DFT results

* trigonal MoS3SeTa (#156), substitutional phosphorus on the sulfur site (site 1 of 3), 1 in 12: r2SCAN+rVV10 (remark: doubtful: it includes the strain energy of another functional's geometry) substitutional energy 2.2 eV
* trigonal HfN3Ti2 (#164), (10-10) facet, 5.4 Å film: DFT-PBE density of electronic states g(E) within roughly 0.2 eV on either side of the Fermi level 0.544 states/eV per atom
* trigonal S2Se2SnZr (#156), neutral selenium-on-sulfur antisite defect (next to 3 Zr), 24-atom cell: HSE06@PBE computed largest energy gap near the Fermi level 1.117 eV, computed gap between the highest occupied and lowest unoccupied levels 1.117 eV
* tetragonal ordered AlAs0.5P0.5 (#115): RPBE average volume per atom 23 Å³ per atom
* rhombohedral ordered AlP0.75Sb0.25 (#160), (11-20) facet, 8.0 Å film: DFT-PBEsol computed VBM–CBM gap 0.8 eV
* Hf2Pt2SeS3Te4, sheet: DFT-PBE ΔE_mix vs. isostructural 2D HfPtS2Te2 and 2D HfPtSe2Te2 -11.58 meV per atom
* rhombohedral CrFeO3 (#148), neutral chromium self-interstitial, 40-atom cell, from the pure elements: DFT-PBEsol (remark: doubtful) energy of formation 0.7 eV
* monoclinic CsInTe3 (#14), (010) facet, 13.3 Å film: DFT-PBE ionization potential (IP) 4.2 eV
* trigonal ordered ZnSe0.5Te0.5 (#156), neutral selenium self-interstitial, 36-atom cell, from the pure elements: PET-MAD-S 1.6+D3(BJ) (machine-learned potential) energy of formation 1.5 eV
* O4ReW, freestanding sheet: DFT-PBE density of electronic states g(E) within roughly 0.4 eV on either side of the Fermi level 0.374 states/eV per atom
* orthorhombic Pd3Ti2 (#63), (001) facet, 9.1 Å film: DFT-PBEsol mean nearest-neighbour (NN) spacing 2.566 Å, film thickness measured between the outermost atomic centers 6.790 Å, separation of the closest pair of atoms 2.548 Å
* trigonal Ga2In2STe3 (#156): PBE0 computed largest energy gap near the Fermi level 1.606 eV, computed gap between the highest occupied and lowest unoccupied levels 1.606 eV